- NiVSi (space group P6̄2m), lattice fixed to that of VRuSi: vdW-DF-C09 electronic DOS in a window of about ±0.2 eV centered on the Fermi energy 1.091 states/eV per atom, DOS spin polarization near E_F 28.19 %, largest local spin magnetic moment μ_spin 0.694 μ_B
- Mo3Pt (space group Pm-3m): SCAN (remark: doubtful) mean carrier speed at the Fermi energy 6.634 10⁵ m/s
- FeMn₂O₃ (space group P3̄m1): r²SCAN (remark: doubtful: it includes the strain energy of another functional's geometry) formation energy -1.64 eV per atom
- anatase TiO₂ (space group I4₁/amd), +3% shear, axes [110] and [001]: GGA-PBEsol mean high-frequency relative permittivity 6.717, direction-averaged n(0) 2.592; vs experimental value: unstrained TiO2 (anatase, I41/amd): electronic permittivity 6.25 (at 600 nm), refractive index 2.6 (at 589 nm, single value)